Computed values

[r²SCAN + SOC] triclinic C6H12O14P2Zn (space group P-1, No. 2), conduction electrons: Seebeck coefficient S at room temperature and doping concentration 1e+18 cm⁻³ = -691 μV/K, Seebeck coefficient S at room temperature and doping concentration 1e+19 cm⁻³ = -493 μV/K, Seebeck coefficient S at room temperature and doping concentration 1e+20 cm⁻³ = -294 μV/K, Seebeck coefficient S at room temperature and doping concentration 1e+21 cm⁻³ = -91 μV/K